DFT results

r2SCAN gives titanium interstitial migration in MoSi2 (space group I4/mmm) a m_Ti, lowest-energy state of 0.0 Bohr magnetons, a relaxation volume in the lowest-energy state of 24.4 Å^3, a closest Ti-Si contact in the lowest-energy structure of 2.33 angstrom and a closest Ti-Mo contact in the lowest-energy structure of 2.44 angstrom.

r2SCAN gives CsCl-type TiRe (remark: not checked against measurements) a Drude plasma frequency squared, (ħω_p,D)² of 60.4 eV².

a collision-limit estimate on CCSD(T)//PBE0-D3(BJ) predicts that the gas-phase reaction Pd(dmae)2 → Pd(dmae) + dmae (dmae: 2-dimethylaminoethoxo) (remark: not checked against measurements) has a log10 of the upper-bound first-order rate constant (s⁻¹) in the high-pressure limit at 200 °C of -26.2, a log10 of the upper-bound first-order rate constant (s⁻¹) in the high-pressure limit at 300 °C of -17.7 and a log10 of the upper-bound first-order rate constant (s⁻¹) in the high-pressure limit at 400 °C of -11.7.

RPBE//rev-vdW-DF2 gives the reaction Al(C2H5)3* → Al(C2H5)2* + C2H5* on Al-terminated θ-CuAl2(001) precovered with 2.2 dmap per nm² (1.83 nm² cell, dmap: 1-dimethylamino-2-propoxide) (remark: the surface itself rearranges; it may split as it lands; the layer rearranges into a higher form than its reference, and a lower one may exist; the reactant is unbound in this method, so this means little) an activation energy from the adsorbed reactant of 1.01 eV.

B2GP-PLYP-D3(BJ)//ωB97X-D3(BJ) predicts that the gas-phase dissociative ionization e⁻ + B(vinyl)Cl2 → BCl2⁺ + C2H3 + 2 e⁻ (remark: not checked against measurements) has a 0 K thermochemical threshold energy of 12.27 eV.

rev-vdW-DF2 on r2SCAN+rVV10 geometries predicts that Ta adatom on freestanding 1H-MoS2 (monolayer) with one Mo atom substituted by Re (remark: not checked against measurements) has an Eb for penetration through the sheet, from the landing site of 2.84 eV.

PBEsol gives aluminum replacing silicon (Al_Si) in TiSi2 (space group Fddd) (a < b < c) (remark: not checked against measurements) a ΔEf relative to the most stable Al site (Ti-rich limit set by E_f = 0 for a native defect) of 0.00 eV, a ΔEf relative to the most stable Al site (Si-rich limit set by E_f = 0 for a native defect) of 1.82 eV and an E_f − E_f,min for Al sites at mid-range chemical potentials of 0.00 eV.

ωB97M-V//r2SCAN+rVV10 predicts that NH3 adsorbed on GaN(10-10), with one NH2 on each top Ga and one H on each top N (coverage 1.01 per nm², intact) (remark: not checked against measurements) has an E_slab+ads − E_slab − E_ads,free of -0.39 eV.

harmonic transition-state theory on optB88-vdW//rev-vdW-DF2 predicts that the reaction Rh(acac)3* → Rh(CH3C(O)CHC(CH2)O)(acac)2* + H* on Rh(111) precovered with 5.7 CO per nm² (1.57 nm² cell, acac: acetylacetonate) (remark: the same calculation in rev-vdW-DF2 missed its lab check on clean surfaces' barriers; may be too fast, as any rise to the separated fragments isn't counted) has a log10 of the forward rate coefficient in s⁻¹ at 200 °C of 9.2, a log10 of the forward rate coefficient in s⁻¹ at 300 °C of 9.8 and a log10 of the forward rate coefficient in s⁻¹ at 400 °C of 10.3.

HSE06 predicts that magnesium replacing silicon (Mg_Si) in 4H-SiC (lowest-energy configuration for each charge state) (remark: not checked against measurements) has a (1-/2-) double acceptor level above the valence band of 1.21 eV, a pressure coefficient of the (-1/-2) charge transition level with respect to the valence band edge of 2 meV/GPa and a ∂(E_CBM − ε(-1/-2))/∂P of 0 meV/GPa.

HISS predicts that an O vacancy near the interface of amorphous SiO2 on amorphous InGaZnO4 (model 2) (0.5 Å into the amorphous SiO2 from interface 2, at a site bonded to 1 Si + 2 Zn, Fermi level at the VBM of amorphous InGaZnO4, against O2 molecules) (remark: one site in one model; includes a wider rearrangement of the stack; not checked against measurements) has a formation energy, charge state 0 of 5.24 eV.

r2SCAN on r2SCAN+rVV10 geometries gives the reaction Si-N + NH3 → Si-NH2 + H-N of one molecule with one Si-N bond in Hf2Si2O5N2 glass (single bond of length 1.78 Å chosen for a low saddle-point energy, nearest neighbours 2 O and 2 N for the attacked Si, 1 Si and 3 Hf for the leaving N, angles to the bond at the latter 98°, 112° and 136°) (remark: not checked against measurements; a learned potential made the glass; other bonds change too; the search is unsure in glasses with a metal) a reactant complex energy with respect to the isolated molecule and the empty glass of -0.27 eV.

PBE0-D3(BJ)//ωB97X-D3(BJ) gives the gas-phase DEA reaction CF3O + e⁻ → COF2 + F⁻ (parent molecule: trifluoromethoxy radical) (remark: not checked against measurements) a 0 K thermochemical threshold energy of -2.09 eV.

r2SCAN gives a Ga atom (bonded to 4 O; 3.08 Å from the defect) at interstitial H (charge +1; as a hydroxyl; nearest metals In at 2.4 Å, In at 2.5 Å, In at 2.6 Å, Ga at 3.1 Å and In at 3.1 Å) in a-In–Ga–Zn–O with cation ratio In:Ga:Zn = 3:1:1 (remark: not checked against measurements; a learned potential made the glass; without the cell's charged background, about 0.2 eV higher per unit of positive charge; with the core hole its sign may differ) an initial-state gallium 1s core-electron binding energy minus its mean value in the film without defects of 0.15 eV and an initial-state gallium 1s core-electron binding energy minus that of the same atom without the defect of 0.04 eV.

r2SCAN+rVV10 gives a single Mo adatom on the Ta(110) surface whose outermost layer is one-quarter Ag (remark: the added element's arrangement is assumed) an energy change when the adatom swaps with a surface atom of -2.465 eV.

vdW-DF2 predicts that BCl3 on a (2×1)-O overlayer at threefold hollows on Mo(110), θ_O = 1/2 ML (associative (non-dissociative) adsorption at 0.89 nm⁻²) (remark: not checked against measurements; at best metastable, as a reacted form is lower in r2SCAN+rVV10) has an E_slab+ads − E_slab − E_ads,free of -0.42 eV.